compound  theory  remark  result
Zr0.59Ta0.34Ti0.07O2.17 glass  r2SCAN  a learned potential made the glass  DC dielectric constant 23.0
Al0.36La0.36Hf0.22Ti0.06O1.64 glass  r²SCAN with HSE06's shift  a learned potential made the glass  theoretical optical band gap Eg from the Tauc plot 5.10 eV; n at 633 nm 1.947
Ti0.55La0.45O1.775 glass  r²SCAN with HSE06's shift  a learned potential made the glass  theoretical optical band gap Eg from the Tauc plot 4.45 eV; n at 633 nm 2.187
amorphous In95Ge5 oxide  r²SCAN with HSE06's shift  a learned potential made the glass  n at 633 nm 2.150
amorphous Si57Al26Sr17 oxynitride with 8% N  r2SCAN  a learned potential made the glass  energy of formation per atom -2.892 eV per atom
amorphous Fe78B13Co9  r2SCAN  a learned potential made the glass  density (d) 7.537 g/cm^3; mean coordination number ⟨r⟩ 12.4; average bond length 2.512 Å; ΔE_form 0.0636 eV per atom
Ta0.59La0.26Hf0.15O2.165 glass  r²SCAN with HSE06's shift  a learned potential made the glass  theoretical optical band gap Eg from the Tauc plot 4.95 eV; n at 633 nm 2.053
Si0.5Al0.28Mg0.13Ti0.09O1.73 glass  r²SCAN with HSE06's shift  a learned potential made the glass  n at 633 nm 1.600